Computed values

β-ruthenium tetraphosphide (001) surface in P-1, film thickness 11.7 Å | DFT-LDA | EA: 5.0 eV
TiMnIr2Br12 in C2 | DFT-LDA (remark: doubtful: it includes the strain energy of another functional's geometry) | ΔEf: -0.9 eV atom⁻¹
YSc2In3N6 (100) surface in C2/m, film thickness 14.7 Å | DFT (PBEsol) | surface energy γ: 2.2 J/m^2
Hf3Si3N8 in R3 | DFT (PBE) | theoretical VBM–CBM gap: 2.8 eV
CdInAlO4 in R3m, (11-20) surface, 6.6 Å film | DFT (PBEsol) | nearest-neighbor distance averaged over all atoms: 1.960 Å | geometric slab thickness excluding atomic radii: 5.681 Å | shortest interatomic distance d_min: 1.781 Å
Ni2Al5 in P6_3/mmc | EAM (force field) (remark: doubtful: it relaxed to a cell whose proportions differ from the given one's by over 8%) | elastic modulus C44: 26.45 GPa | isotropic Poisson ratio (VRH): 0.370
WC (tungsten carbide) in P6_3/mmc, (10-10) slab, film thickness 10.1 Å | DFT (PBEsol) | near-Fermi-level density of states (DOS, window half-width ≈ 0.2 eV): 0.350 states/eV per atom
HfSnO4 (100) surface in Cmmm, film thickness 6.7 Å | DFT (PBEsol) (remark: doubtful: it includes the strain energy of another functional's geometry) | surface energy γ: 0.9 J/m^2
K2Na3Cl5 in I4/mmm | DFT (r2SCAN) | elastic modulus C13: 8.07 GPa | elastic modulus C33: 53.18 GPa | elastic modulus C44: 9.02 GPa | isotropic Poisson ratio (VRH): 0.259 | vL (polycrystal): 4.361 km s⁻¹ | polycrystalline transverse sound velocity: 2.487 km s⁻¹
VSnS2Se2 in C2/m | PBE+D3(BJ) | near-Fermi-level density of states (DOS, window half-width ≈ 0.2 eV): 0.559 states/eV per atom | degree of spin polarisation around EF: 48.31 % | maximum local spin moment: 0.914 μ_B
PbSnSe3, free-standing 2D crystal | rev-vdW-DF2 | length of lattice vector a: 3.991 Å | unit-cell edge length b: 6.918 Å | nearest-neighbor distance averaged over all atoms: 2.792 Å | thickness d from the bottommost to the topmost atom: 7.259 Å | average distance between Se and its 3 nearest neighbours: 2.796 Å
MoGeSi in I4mm | PET-OMat-S (machine-learned potential) | elastic modulus C44: 146.4 GPa | isotropic Poisson ratio (VRH): 0.183 | vL (polycrystal): 6.930 km s⁻¹ | polycrystalline transverse sound velocity: 4.315 km s⁻¹ | θD from elastic constants: 581.3 K
Si4CGe3 in Amm2, neutral Ge interstitial, 32-atom cell, from the pure elements | DFT (PBE) (remark: doubtful: it includes the strain energy of another functional's geometry) | energy of formation: 0.8 eV
Si2CGe in Pm, neutral V_Ge defect (site 1 of 2), supercell size: 32 atoms | DFT (PBEsol) | near-Fermi-level density of states (DOS, window half-width ≈ 0.4 eV): 0.184 states/eV per atom
Ru8Ge2BP in I4mm | DFT (r2SCAN) | near-Fermi-level density of states (DOS, window half-width ≈ 0.4 eV): 0.832 states/eV per atom
CaNiGeH in P4/nmm, (100) surface, 3.9 Å film | DFT (PBEsol) | near-Fermi-level density of states (DOS, window half-width ≈ 0.2 eV): 0.533 states/eV per atom
CdScInO4 (11-20) surface in R3m, film thickness 5.2 Å | DFT (PBE) | nearest-neighbor distance averaged over all atoms: 2.057 Å | geometric slab thickness excluding atomic radii: 3.857 Å | shortest interatomic distance d_min: 1.894 Å
BiSb3Se3Te3 in Cm, sheet, 1 layer | DFT (r2SCAN) (remark: doubtful) | EA: 4.6 eV
ordered Cd0.2Zn0.8S0.2Te0.8 (100) surface in Imm2, film thickness 8.7 Å | DFT (PBE) | theoretical minimum direct band gap: 1.722 eV
hexagonal GeSb4Te7 in P-3m1, neutral Sb vacancy (site 2 of 2), 36-atom cell, from the pure elements | AM05 (remark: doubtful: it includes the strain energy of another functional's geometry) | energy of formation: 1.6 eV
HfZrC2 in P-6m2, (11-20) surface, 10.0 Å film | PW91 | E_vac − EF: 2.9 eV
YIn2Cu3O6 (010) surface in C2/m, film thickness 5.1 Å | DFT (PBE) | EA: 3.9 eV
ordered Ge0.5Si2.5N4 in I-4, neutral O_i defect, 28-atom supercell, referenced to the pure elements | MACE-MPA-0 (machine-learned potential) | energy of formation: 2.0 eV
NbMoSSe3 in P3m1, I_Se defect (site 1 of 3), 1 in every 12 substituted | PBE+D3(BJ) | length of lattice vector a: 3.330 Å | c-axis lattice parameter: 12.44 Å | average nearest-neighbor distance at the 3-coordinate dopant site: 2.726 Å | relative change in volume per atom: 0.625 %
ordered Ba0.5Sr0.5TiO3 in I4mm | DFT (r2SCAN) | theoretical VBM–CBM gap: 2.3 eV [observed: Ba0.5Sr0.5TiO3 (alloy, Pm-3m): optical gap 3.05 eV (film, spin-coated at 5500 rpm on Si(100), annealed 850 C, reflectance Tauc plot)]
Li2AuCd in Fm-3m, Hg substituting for Au, 25% Hg | r2SCAN+D3(BJ) (remark: doubtful) | near-Fermi-level density of states (DOS, window half-width ≈ 0.4 eV): 0.317 states/eV per atom
LiNbO3, (10-11) film, about 9 Å thick, with Se for the outermost O | DFT (r2SCAN) | theoretical VBM–CBM gap: 2.5 eV
CoPtNi (001) surface in P2/m, film thickness 6.4 Å | EAM (force field) | surface energy γ: 2.6 J/m^2
Cr4FeRu3N2 in I4/mmm | DFT (PBEsol) | near-Fermi-level density of states (DOS, window half-width ≈ 0.4 eV): 1.139 states/eV per atom
Bi5SbTe9 in Cm | PBE+D3(BJ) | average spacing between adjacent layers: 10.08 Å
monoclinic ZrO2 in P21/c | DFT-LDA | ΔEf: -3.8 eV atom⁻¹ [observed: formation enthalpy -1100.6 kJ/mol (baddeleyite)]
K2MoCl6 (potassium hexachloromolybdate(IV)) in Fm-3m | DFT (PBEsol) | near-Fermi-level density of states (DOS, window half-width ≈ 0.2 eV): 0.551 states/eV per atom | degree of spin polarisation around EF: 100 % | maximum local spin moment: 1.274 μ_B